DFT results

| crystal | space group | theory | calculated Eg (direct) [eV] | calculated SOC-corrected band gap [eV] |
|---|---|---|---|---|
| Cu2InAlSe3S | P1 | HSE06 | 1.60 | 1.55 |